First-principles data

compound & symmetry & functional & result \\
\hline
Al$_3$CoNb$_3$Si$_2$ & #189 & r2SCAN & ⟨q$_{Bader}$⟩(Nb) 0.79 e; ⟨q$_{Bader}$⟩(Co) -3.18 e; ⟨q$_{Bader}$⟩(Al) 1.70 e; ⟨q$_{Bader}$⟩(Si) -2.15 e \\
Tl3Ce2BiSe6 & C2/m & r2SCAN+rVV10 & ⟨q$_{Bader}$⟩(Tl) 0.56 e; ⟨q$_{Bader}$⟩(Ce) 1.79 e; ⟨q$_{Bader}$⟩(Bi) 1.16 e; ⟨q$_{Bader}$⟩(Se) -1.07 e \\
C13H10FNO & P-1 & r2SCAN+rVV10 & ⟨q$_{Bader}$⟩(C) 0.16 e; ⟨q$_{Bader}$⟩(H) 0.12 e; ⟨q$_{Bader}$⟩(O) -1.24 e; ⟨q$_{Bader}$⟩(N) -1.32 e; ⟨q$_{Bader}$⟩(F) -0.70 e \\
Al$_2$MnBr$_2$Cl$_6$ & #12 & r2SCAN+U+rVV10 & ⟨q$_{Bader}$⟩(Mn) 1.43 e; ⟨q$_{Bader}$⟩(Al) 2.43 e; ⟨q$_{Bader}$⟩(Br) -0.75 e; ⟨q$_{Bader}$⟩(Cl) -0.80 e \\
AmFeTeO$_6$ & #163 & r2SCAN+U & ⟨q$_{Bader}$⟩(Fe) 1.93 e; ⟨q$_{Bader}$⟩(Am) 2.26 e; ⟨q$_{Bader}$⟩(Te) 3.43 e; ⟨q$_{Bader}$⟩(O) -1.27 e \\
V$_6$O$_7$F$_5$ & #1 & r2SCAN+U & ⟨q$_{Bader}$⟩(V) 2.03 e; ⟨q$_{Bader}$⟩(O) -1.19 e; ⟨q$_{Bader}$⟩(F) -0.78 e \\
OsLa$_6$SrI$_{12}$ & #148 & r2SCAN+rVV10 & ⟨q$_{Bader}$⟩(Sr) 1.53 e; ⟨q$_{Bader}$⟩(La) 1.58 e; ⟨q$_{Bader}$⟩(Os) -2.58 e; ⟨q$_{Bader}$⟩(I) -0.70 e \\
Al$_{12}$Pd$_7$Ba$_2$ & #174 & r2SCAN & ⟨q$_{Bader}$⟩(Ba) 1.15 e; ⟨q$_{Bader}$⟩(Pd) -2.57 e; ⟨q$_{Bader}$⟩(Al) 1.31 e \\
Ir$_6$Ti$_5$Sc & #71 & r2SCAN & ⟨q$_{Bader}$⟩(Sc) 1.57 e; ⟨q$_{Bader}$⟩(Ti) 1.55 e; ⟨q$_{Bader}$⟩(Ir) -1.55 e \\
Zr6RuAl2 & P-62m & r2SCAN & ⟨q$_{Bader}$⟩(Zr) 0.87 e; ⟨q$_{Bader}$⟩(Ru) -2.28 e; ⟨q$_{Bader}$⟩(Al) -1.48 e \\
NiMgRb$_2$F$_6$ & #123 & r2SCAN+U & ⟨q$_{Bader}$⟩(Rb) 0.90 e; ⟨q$_{Bader}$⟩(Mg) 1.80 e; ⟨q$_{Bader}$⟩(Ni) 1.50 e; ⟨q$_{Bader}$⟩(F) -0.85 e \\
Ga$_2$AgCa$_8$ & #12 & r2SCAN & ⟨q$_{Bader}$⟩(Ca) 1.17 e; ⟨q$_{Bader}$⟩(Ag) -3.21 e; ⟨q$_{Bader}$⟩(Ga) -3.06 e \\
Al$_9$Cu$_2$La & #141 & r2SCAN & ⟨q$_{Bader}$⟩(La) 1.33 e; ⟨q$_{Bader}$⟩(Cu) -1.74 e; ⟨q$_{Bader}$⟩(Al) 0.24 e \\
K$_2$ZrI$_6$O$_{18}$ & #148 & r2SCAN & ⟨q$_{Bader}$⟩(K) 0.90 e; ⟨q$_{Bader}$⟩(Zr) 2.75 e; ⟨q$_{Bader}$⟩(I) 2.71 e; ⟨q$_{Bader}$⟩(O) -1.16 e \\
PtLaBa$_2$ & #129 & r2SCAN & ⟨q$_{Bader}$⟩(Ba) 0.23 e; ⟨q$_{Bader}$⟩(La) 1.39 e; ⟨q$_{Bader}$⟩(Pt) -1.79 e \\
Au3Ga2Bi & Pmmn & r2SCAN & ⟨q$_{Bader}$⟩(Au) -0.64 e; ⟨q$_{Bader}$⟩(Ga) 0.65 e; ⟨q$_{Bader}$⟩(Bi) 0.60 e \\
Sn$_2$MgTe$_3$ & #70 & r2SCAN+rVV10 & ⟨q$_{Bader}$⟩(Mg) 1.62 e; ⟨q$_{Bader}$⟩(Sn) 0.72 e; ⟨q$_{Bader}$⟩(Te) -1.02 e \\
Ag$_2$Rh$_3$Ba$_8$ & #12 & r2SCAN & ⟨q$_{Bader}$⟩(Ba) 0.96 e; ⟨q$_{Bader}$⟩(Rh) -1.74 e; ⟨q$_{Bader}$⟩(Ag) -1.19 e \\
SnPdLaGe & #63 & r2SCAN & ⟨q$_{Bader}$⟩(La) 1.54 e; ⟨q$_{Bader}$⟩(Pd) -0.84 e; ⟨q$_{Bader}$⟩(Sn) -0.59 e; ⟨q$_{Bader}$⟩(Ge) -0.11 e \\
Al$_6$CuLa$_2$Si$_4$ & #166 & r2SCAN & ⟨q$_{Bader}$⟩(La) 1.43 e; ⟨q$_{Bader}$⟩(Cu) -3.13 e; ⟨q$_{Bader}$⟩(Al) 1.69 e; ⟨q$_{Bader}$⟩(Si) -2.47 e \\
C$_{16}$H$_{16}$Cl$_4$N$_2$O$_6$U & #2 & r2SCAN+rVV10 & ⟨q$_{Bader}$⟩(N) -1.35 e; ⟨q$_{Bader}$⟩(H) 0.25 e; ⟨q$_{Bader}$⟩(U) 2.88 e; ⟨q$_{Bader}$⟩(C) 0.33 e; ⟨q$_{Bader}$⟩(O) -1.13 e; ⟨q$_{Bader}$⟩(Cl) -0.68 e \\
Sn$_5$Mg & #12 & r2SCAN & ⟨q$_{Bader}$⟩(Mg) 1.42 e; ⟨q$_{Bader}$⟩(Sn) -0.28 e \\
FeGeF$_4$ & #15 & r2SCAN+U+rVV10 & ⟨q$_{Bader}$⟩(Fe) 1.60 e; ⟨q$_{Bader}$⟩(Ge) 1.53 e; ⟨q$_{Bader}$⟩(F) -0.78 e \\
V4Cr3Ir & P4/mmm & r2SCAN & ⟨q$_{Bader}$⟩(V) 0.71 e; ⟨q$_{Bader}$⟩(Cr) -0.22 e; ⟨q$_{Bader}$⟩(Ir) -2.20 e \\